molybdenum digermanide (0001) (space group No. 180), film 11.2 angstroms in thickness
functional: DFT (LDA)
calculated bandgap energy: 0.0 eV
lab value: bulk MoGe2 (phase not stated): band gap = 0 eV (metallic, no gap)

Ca3Ni7Zn2 (space group No. 12), substitutional Cu on the Zn site (CuZn), sublattice concentration 1/6
functional: hybrid DFT (HSE06)
substitutional energy: 0.5 eV

WRu2Si (110) (space group No. 123), film 6.0 angstroms in thickness
functional: hybrid DFT (HSE06)
calculated bandgap energy: 0.0 eV

Mg2Pb3S3Se2 (space group No. 8)
functional: MS2
calculated widest gap in the density of states around EF: 0.714 eV
calculated energy separation between the highest filled and lowest empty states: 0.714 eV

CaLa3Fe4O12 (space group No. 6), neutral O vacancy (VO) (site 7 of 8), 40-atom host supercell, chemical potentials taken from the elemental phases
functional: hybrid DFT (HSE06)
remark: doubtful: it includes the strain energy of another functional's geometry
E_f: 1.7 eV

HfTa2Pt2S10 (space group No. 2), substitutional As on the S site (AsS) (next to 1 Hf and 2 Ta), sublattice concentration 1/20
functional: DFT (r2SCAN)
DOS near EF (about ±0.4 eV): 0.280 states/eV per atom

HfZr3Ti4Al6 (space group No. 44)
functional: DFT (r2SCAN)
mean nearest-neighbour (NN) distance of zirconium for a coordination number of 15: 3.126 angstrom

IrCo4Ag3 (11-20) (space group No. 156), film 5.3 angstroms in thickness
functional: BLYP
work function: 4.0 eV